{"compound": "gas-phase dissociation AlMe2(NH3) → AlMe2 + NH3", "method": "ωB97M-V//ωB97X-D3(BJ)", "remark": "not checked against measurements", "bond strength (BDE, 0 K) [eV]": 0.80}
{"compound": "gas-phase dissociation TeHMe → TeH + CH3", "method": "B2GP-PLYP-D3(BJ)//ωB97X-D3(BJ)", "remark": "not checked against measurements", "bond strength (BDE, 0 K) [eV]": 2.13}
{"compound": "gas-phase dissociation HfCl2(NEtMe) → HfCl2 + NEtMe", "method": "r2SCAN-D4//ωB97X-D3(BJ)", "remark": "not checked against measurements", "bond strength (BDE, 0 K) [eV]": 4.13}
{"compound": "gas-phase RuH₂(CO)₂ fragmentation yielding RuH₂(CO) and CO", "method": "B2GP-PLYP-D3(BJ)//ωB97X-D3(BJ)", "remark": "not checked against measurements", "bond strength (BDE, 0 K) [eV]": 1.77}
{"compound": "PbH → Pb + H (gas phase)", "method": "B2GP-PLYP-D3(BJ)//ωB97X-D3(BJ)", "remark": "not checked against measurements; an atom's spin-orbit lowering may be too small", "bond strength (BDE, 0 K) [eV]": 1.87}
{"compound": "gas-phase dissociation Zn(OMe)2 → Zn(OMe) + OCH3", "method": "r2SCAN-D4//ωB97X-D3(BJ)", "remark": "not checked against measurements", "bond strength (BDE, 0 K) [eV]": 3.29}
{"compound": "F atom loss from gaseous CoF₄ to form CoF₃", "method": "CCSD(T)//ωB97X-D3(BJ)", "remark": "not checked against measurements; some of this molecule's thresholds have a large triples correction", "bond strength (BDE, 0 K) [eV]": 1.72}
{"compound": "gas-phase dissociation MoCl(NCMe) → Mo(NCMe) + Cl", "system": "NCMe: acetonitrile", "method": "B2GP-PLYP-D3(BJ)//ωB97X-D3(BJ)", "remark": "not checked against measurements; a ground state's spin is unsure", "bond strength (BDE, 0 K) [eV]": 4.57}
{"compound": "gas-phase dissociation Si(OH)3(OEt) → Si(OH)3 + OEt", "method": "r2SCAN-D4//ωB97X-D3(BJ)", "remark": "not checked against measurements; a structure keeps a stray imaginary mode", "bond strength (BDE, 0 K) [eV]": 4.92}
{"compound": "gas-phase dissociation Mo(EtCp)2 → Mo(EtCp) + EtCp", "method": "PBE0-D3(BJ)//ωB97X-D3(BJ)", "remark": "not checked against measurements", "bond strength (BDE, 0 K) [eV]": 5.39}
{"compound": "the gas-phase dissociation GeH2(iBu) → GeH(iBu) + H", "method": "PBE0-D3(BJ)//ωB97X-D3(BJ)", "remark": "not checked against measurements", "bond strength (BDE, 0 K) [eV]": 2.39}
{"compound": "gas-phase dissociation W(OMe)3 → W(OMe)2 + OCH3", "method": "r2SCAN-D4//ωB97X-D3(BJ)", "remark": "not checked against measurements; a ground state's spin is unsure", "bond strength (BDE, 0 K) [eV]": 3.82}
{"compound": "gas-phase dissociation MgCl(OtBu) → MgCl + OtBu", "method": "ωB97M-V//ωB97X-D3(BJ)", "remark": "not checked against measurements", "bond strength (BDE, 0 K) [eV]": 4.15}
{"compound": "gas-phase dissociation CoCp(CO)(PH3) → Co(CO)(PH3) + Cp", "method": "ωB97M-V//ωB97X-D3(BJ)", "remark": "not checked against measurements", "bond strength (BDE, 0 K) [eV]": 3.23}
{"compound": "the gas-phase dissociation HN3 → N2 + NH", "system": "parent molecule: hydrazoic acid", "method": "ωB97M-V//ωB97X-D3(BJ)", "remark": "not checked against measurements", "bond strength (BDE, 0 K) [eV]": 0.62}
{"compound": "Cl atom loss from gaseous GeCl₂(NH₂) to form GeCl(NH₂)", "method": "r2SCAN-D4//ωB97X-D3(BJ)", "remark": "not checked against measurements", "bond strength (BDE, 0 K) [eV]": 2.14}
{"compound": "the gas-phase dissociation HfF3Cl → HfF3 + Cl", "method": "B2GP-PLYP-D3(BJ)//ωB97X-D3(BJ)", "remark": "not checked against measurements", "bond strength (BDE, 0 K) [eV]": 5.30}
{"compound": "gas-phase dissociation InCpMe2 → InMe2 + Cp", "method": "PBE0-D3(BJ)//ωB97X-D3(BJ)", "remark": "not checked against measurements", "bond strength (BDE, 0 K) [eV]": 2.52}
{"compound": "F atom loss from gaseous TaOF₂ to form TaOF", "method": "PBE0-D3(BJ)//ωB97X-D3(BJ)", "remark": "not checked against measurements", "bond strength (BDE, 0 K) [eV]": 6.63}
{"compound": "gas-phase dissociation GaCl2(NEtMe) → GaCl(NEtMe) + Cl", "method": "r2SCAN-D4//ωB97X-D3(BJ)", "remark": "not checked against measurements", "bond strength (BDE, 0 K) [eV]": 4.27}
{"compound": "the gas-phase dissociation Si(iPr)F3 → Si(iPr)F2 + F", "method": "ωB97M-V//ωB97X-D3(BJ)", "remark": "not checked against measurements", "bond strength (BDE, 0 K) [eV]": 7.03}
{"compound": "the gas-phase dissociation Ta(NtBu)(NMe2)3 → Ta(NMe2)3 + NtBu", "method": "PBE0-D3(BJ)//ωB97X-D3(BJ)", "remark": "not checked against measurements", "bond strength (BDE, 0 K) [eV]": 6.12}
{"compound": "the gas-phase dissociation [CuF]2 → CuF + CuF", "method": "ωB97M-V//ωB97X-D3(BJ)", "remark": "not checked against measurements", "bond strength (BDE, 0 K) [eV]": 1.77}
{"compound": "gas-phase dissociation Ge(O)Me → GeO + CH3", "method": "B2GP-PLYP-D3(BJ)//ωB97X-D3(BJ)", "remark": "not checked against measurements", "bond strength (BDE, 0 K) [eV]": 0.41}
{"compound": "Cl atom loss from gaseous LaCl₃ to form LaCl₂", "method": "B2GP-PLYP-D3(BJ)//ωB97X-D3(BJ)", "remark": "not checked against measurements", "bond strength (BDE, 0 K) [eV]": 5.23}
{"compound": "gas-phase dissociation AlH(OSiMe3) → AlH + OSiMe3", "method": "r2SCAN-D4//ωB97X-D3(BJ)", "remark": "not checked against measurements", "bond strength (BDE, 0 K) [eV]": 4.43}
{"compound": "O atom loss from gaseous Rh(O)H to form RhH", "method": "B2GP-PLYP-D3(BJ)//ωB97X-D3(BJ)", "remark": "not checked against measurements", "bond strength (BDE, 0 K) [eV]": 3.98}
{"compound": "gas-phase dissociation RuEt(CO) → Ru(CO) + C2H5", "method": "B2GP-PLYP-D3(BJ)//ωB97X-D3(BJ)", "remark": "not checked against measurements", "bond strength (BDE, 0 K) [eV]": 2.51}
{"compound": "F atom loss from gaseous GeF₂(OH) to form GeF(OH)", "method": "B2GP-PLYP-D3(BJ)//ωB97X-D3(BJ)", "remark": "not checked against measurements", "bond strength (BDE, 0 K) [eV]": 2.94}
{"compound": "the gas-phase dissociation CuCl(PMe3) → CuCl + PMe3", "method": "B2GP-PLYP-D3(BJ)//ωB97X-D3(BJ)", "remark": "not checked against measurements", "bond strength (BDE, 0 K) [eV]": 2.45}
{"compound": "gas-phase dissociation AsH2(OiPr) → AsH2 + OiPr", "method": "B2GP-PLYP-D3(BJ)//ωB97X-D3(BJ)", "remark": "not checked against measurements", "bond strength (BDE, 0 K) [eV]": 2.89}
{"compound": "F atom loss from gaseous SbF₄ to form SbF₃", "method": "PBE0-D3(BJ)//ωB97X-D3(BJ)", "remark": "not checked against measurements", "bond strength (BDE, 0 K) [eV]": 1.66}